Computed values

gaseous ScClI, name: chloroiodoscandium
functional: ωB97M-V//ωB97X-D3(BJ)
remark: not checked against measurements
adiabatic EA: 1.63 eV